Simulation summary

Task: estimate the PET-MAD-S 1.6+D3(BJ) (machine-learned potential) result for ordered InAs₀.₂Sb₀.₈ (Cm).
Answer: frequency of the lowest Γ-point optical mode (negative values denote imaginary frequencies) 41.26 cm-1

Q: What does r2SCAN+D3(BJ) give for AgCN (P6mm)?
A: The enthalpy of formation is 0.4 eV atom⁻¹.
Experimentally, AgCN (R3m) has a formation enthalpy of 146 kJ/mol (298 K).

Task: estimate the M08-HX result for wurtzite Si₀.₅Ge₀.₅ (+2.4% (0001) biaxial strain, out-of-plane dimension fixed).
Answer: computed band gap 2.8 eV
Experimentally, Si0.5Ge0.5 (alloy, amorphous) has an optical gap of 1.43 eV (film, hydrogenated a-Si,Ge:H, about 50 at.% Ge, magnetron sputtered, Tauc plot).

Task: estimate the r2SCAN meta-GGA result for Mg2BeHgZn2TeS5 (P1).
Answer: maximum zone-centre vibrational frequency of the computational cell 494.8 cm-1 and ΔE_mix vs. C2 Mg₂BeHgZn₂Te₆ and C2 Mg₂BeHgZn₂S₆ 11.97 meV atom⁻¹

Q: What does r2SCAN meta-GGA give for Sr₃YO (Pm3̄m)?
A: The frequency of the lowest Γ-point optical mode (negative values denote imaginary frequencies) is -50.61 cm-1.

Q: What does r2SCAN meta-GGA give for La₃CuGe₃ (Imm2)?
A: The length of lattice vector a is 4.191 Å, the b-axis lattice constant is 4.469 Å, the unit cell dimension c is 18.68 Å, the theoretical density is 6.626 g/cc, the mean NN distance is 2.751 Å and the minimum first-shell coordination distance d_min of Ge is 2.360 Å.

Task: estimate the r2SCAN meta-GGA result for Cd3Hg2S5 (R3m).
Answer: frequency of the lowest Γ-point optical mode (negative values denote imaginary frequencies) 19.89 cm-1

Task: estimate the DFT (PBEsol) result for TaCuIrAl (Pmmm).
Answer: volume per atom 15 Å3/atom

Task: estimate the HSE06+BSE result for Rb2SiCl6 (Fm-3m).
Answer: ground-state direct-exciton binding energy 1.508 eV and real part of the complex refractive index at 589 nm with excitonic effects 1.806

Q: What does rSCAN give for Al₂NP (R3m) (-3% (0001) biaxial strain)?
A: The computed band gap is 0.0 eV.

Task: estimate the r2SCAN meta-GGA result for ordered CdGe₀.₅Si₀.₅N₂ (I4̄) (remark: without LO-TO splitting).
Answer: ω_max(Γ) 857 cm-1

Task: estimate the r2SCAN meta-GGA result for WMoSn (I4/mmm) (pressurized to 4.5 GPa).
Answer: volume per atom 18 Å3/atom

Task: estimate the MS-PBEl result for TaPd (P4/nmm).
Answer: enthalpy of formation -0.4 eV atom⁻¹

Q: What does PET-OMat-S (machine-learned potential) give for TaRu₃Si₂ (P4/mmm) (remark: without LO-TO splitting)?
A: The ω_max(Γ) is 402 cm-1.

Task: estimate the MACE-MPA-0 (machine-learned potential) result for Hf₂AlO (P6₃/mmc).
Answer: GH 59.93 GPa, VRH-averaged elastic modulus E 158.4 GPa, elastic stiffness constant C11 196.4 GPa, elastic stiffness constant C12 106.8 GPa, elastic stiffness constant C13 129.2 GPa and elastic stiffness constant C33 218.0 GPa

Q: What does HSE06+D3 give for Ga2TeSe (P-6m2)?
A: The volume per atom is 28 Å3/atom.